Formula	Space group	Case	Method	Remark	Shortest distance from In to its first shell of neighbours [Å]
trigonal Pd<sub>2</sub>In<sub>3</sub>	P-3m1, #164	+2.4% uniaxial strain along [0001], other dimensions held	DFT-r2SCAN	doubtful: the k-mesh, or the interpolation on it, may be too coarse	2.765